Q: What does HSE06@PBE give for tetragonal HfSnO4 (I4_1md) (15 GPa)?
A: The calculated E_g is 4.7 eV.

Q: What does GGA-PBE give for trigonal In2GaAlSb4 (P3m1)?
A: The volume per atom is 33 Å³/atom.

Task: estimate the GGA-PBEsol result for ScB3N4 (P3m1).
Answer: calculated minimum vertical band gap 1.860 eV

Q: What does HSE06 hybrid DFT give for monoclinic Sc2InN3 (C2/m) (C2/m ordering, 50% unlike pairs)?
A: The calculated E_g is 2.1 eV.

Q: What does WC give for a two-dimensional structure of InGaS2?
A: The calculated E_g is 1.7 eV.

Task: estimate the r2SCAN meta-GGA result for K2Ge2Cr2O7 (P1).
Answer: maximum local spin moment 3.640 μ_B

Task: estimate the PBE+D3(BJ) result for tetragonal ZrGeTe (P4/nmm) (+1.2% strain applied along the [001] axis).
Answer: E_strain 0.446 meV per atom and uniaxial stress σ (positive in tension) 0.680 GPa

Q: What does DFT-LDA give for Ag2ClBr (R-3m)?
A: The length of lattice vector a is 3.884 Å, the lattice parameter c is 18.79 Å, the D_calc is 6.718 g/cc and the average nearest-neighbor distance ⟨d_NN⟩ is 2.715 Å.

Task: estimate the HSE06@PBE result for trigonal Ge2Bi2Se5 (P-3m1).
Answer: calculated E_g 0.8 eV

Q: What does PBE+U give for SrNiCO4 (Ccc2)?
A: The maximum local spin moment is 1.760 μ_B.

Q: What does PBE+D3(BJ) give for hexagonal Ba3Si (P6_3/mcm)?
A: The mean density of states in a window of roughly ±0.2 eV centred on E_F is 1.529 states/eV per atom, the G_VRH is 3.94 GPa, the polycrystalline Young's modulus (Hill) is 10.08 GPa, the single-crystal elastic constant C11 is 13.95 GPa, the single-crystal elastic constant C12 is 4.78 GPa and the single-crystal elastic constant C13 is 4.73 GPa.

Q: What does MACE-MPA-0 (machine-learned potential) give for tetragonal SnGeO4 (P-42_1m)?
A: The volume per atom is 11 Å³/atom.